the reaction MoOCl4(g) + 3 HCOOH(g) → Mo(s) + 3 CO2(g) + 4 HCl(g) + H2O(g) by CCSD(T) with measured sublimation enthalpies => ΔH_298K for the reaction -1.29 eV
reaction Ru(Me-amd)2(CO)2(g) → Ru(s) + 1/2 C2H4(g) + 4 HCN(g) + 2 CO(g) + 3 CH4(g), Me-amd: N,N'-dimethylacetamidinate by ωB97M(2) with measured sublimation enthalpies (remark: the same calculation in ωB97M-V missed its lab check) => ΔH_298K for the reaction 4.26 eV
reaction Rh(C2H4)2Cp(g) + 5/4 chd(g) → Rh(s) + 25/12 C6H6(g) + 2 C2H4(g) + 5/4 H2(g), chd: 1,3-cyclohexadiene by CCSD(T) with measured sublimation enthalpies => ΔH_298K for the reaction -0.74 eV
reaction Ir(Me-amd)(CO)2(g) → Ir(s) + 1/2 CH3CHNCH3(g) + 1/2 CH3NCCH2(g) + CH2NH(g) + 2 CO(g), Me-amd: N,N'-dimethylacetamidinate by CCSD(T) with measured sublimation enthalpies => ΔH_298K for the reaction 2.54 eV